Calculated properties

When BiO6PtSr (P312, No. 149) is calculated with r2SCAN, the imaginary part of the interband dielectric function at 0.5 eV is 5.5, the imaginary part of the interband dielectric function at 0.75 eV is 1.0, the imaginary part of the interband dielectric function at 1 eV is 1.7, the imaginary part of the interband dielectric function at 1.25 eV is 2.2, the imaginary part of the interband dielectric function at 1.5 eV is 0.77 and the imaginary part of the interband dielectric function at 2 eV is 0.49.
We ran r2SCAN+rVV10 on RbKPdSe2 (Imm2) and found that its effective mass of electrons is 0.65 m_0.